DFT results

At the Meep, on r2SCAN level, orthorhombic Cu₄Pd (space group Cmmm, No. 65) shows a wire-grid extinction ratio at 193 nm of 11.1 dB and a wire-grid transmittance at 193 nm of 24 %.